WNbLiO6 (space group #113) / DFT (PBE) / total magnetic moment per atom 0.00 μB per atom
Ti2BiKO6 (space group #25) / r2SCAN meta-GGA / total magnetic moment per atom 0.00 μB per atom